First-principles data

HF assisted by trifluoroacetic acid at T = 260 °C and P = 20000 Pa by B3LYP-D3(BJ) (remark: the pressure is the additive's, beside 1,000 Pa of HF) => helper's saddle energy on nitride -0.45 eV, helper's saddle energy on oxide 0.26 eV